First-principles data

RPBE run on Ag8Pd4Ba (I4/mmm) finished: RPBE-calculated hydrogen adsorption energy ΔE_H* = -0.27 eV